Simulation summary

PBEsol on HSE06 geometries run on c-indium sesquioxide, N–Ga complex (NO–GaIn), charge 0, spin 1/2, on the In site with 6 O at a mean 2.19 Å, about C1 symmetry, nucleus: In with 5 O at 2.10 to 2.22 Å and 1 N at 2.49 Å, 2.49 Å from the atom with the most spin finished: ¹¹⁵In nuclear quadrupole coupling constant = -117 MHz, integrated spin magnetization in the atom's Voronoi volume = 0.014 electrons